Computed values

Rb2LiNd(BO3)2 (space group Pbcm); r²SCAN; quadrupole coupling size (Li): 0.095 MHz; highest NQR line (Li): 0.048 MHz